Computed values

With PBEsol (partly with r2SCAN force constants) + T-matrix, we obtain for a gallium-on-silicon substitution in 4H-SiC (4H, hexagonal Si site, charge state -1) (remark: not checked against measurements; the defect's scattering is probably a little low; a weak resonance can come from the cell's size; from a small supercell, whose images affect the defect strongly) a resonant phonon-scattering frequency of 5.6 THz.